Calculated properties

ordered Hf0.5Zr0.5S2 in P2/m, sheet, 1 layer
functional: LDA
computed electronic band gap: 1.0 eV

ordered In0.2Al0.8Sb in R3m, (11-20) face, 6.7 Å film
functional: r2SCAN
remark: doubtful: it includes the strain energy of another functional's geometry
surface energy: 0.6 J/m^2

Ta4AsP3 in C2
functional: PET-OMat-S (machine-learned potential)
bulk modulus: 203 GPa

Nb2O5, neutral O vacancy (site 1 of 5) in a sheet, 28-atom cell
functional: HSE06
ionization energy: 7.3 eV